Simulation summary

## amorphous oxide of In and Zn in the atomic ratio 2:1, O atom (of those within 4 Å) whose 1s level changes most at an O vacancy holding one H (charge +1)
LAK on r2SCAN geometries results
remark: such values missed their lab check; a learned potential made the glass; some sites aren't minima in HSE06; some sites include a lasting rearrangement of the glass
¹⁷O NQCC magnitude abs(C_Q), averaged over the 7 sites where it is bonded to 4 In: 2.02 MHz

## amorphous In-Zn oxide (In:Zn = 1:2), hydroxyl's O at interstitial H (charge +1)
HSE06 on r2SCAN geometries results
remark: such values missed their lab check; a learned potential made the glass; some sites aren't minima in HSE06; some sites include a lasting rearrangement of the glass
mean absolute nuclear quadrupole coupling constant C_Q of oxygen-17 across the 9 sites bonded to 1 indium and 2 zinc neighbours: 5.35 MHz
¹⁷O NQCC magnitude abs(C_Q), averaged over the 6 sites where it is bonded to 3 Zn: 4.28 MHz

## amorphous indium gallium zinc oxide with an atomic ratio of In:Ga:Zn = 1:3:6, O atom (of those within 4 Å) whose 1s level changes most at an O vacancy (charge +2)
DFT-r2SCAN results
remark: such values missed their lab check; a learned potential made the glass; some sites aren't minima in HSE06; most sites include a lasting rearrangement of the glass
¹⁷O C_Q magnitude (mean of 37 sites): 3.50 MHz
smallest absolute ¹⁷O quadrupole coupling constant C_Q among 37 sites: 1.52 MHz
maximum magnitude of the ¹⁷O quadrupolar coupling constant C_Q over 37 sites: 6.26 MHz
variability (1 SD) in the magnitude of the ¹⁷O QCC (C_Q) across 37 sites: 1.32 MHz
mean absolute nuclear quadrupole coupling constant C_Q of oxygen-17 across the 4 sites bonded to 2 gallium and 1 zinc neighbours: 5.08 MHz
mean absolute nuclear quadrupole coupling constant C_Q of oxygen-17 across the 3 sites bonded to 2 gallium and 2 zinc neighbours: 3.41 MHz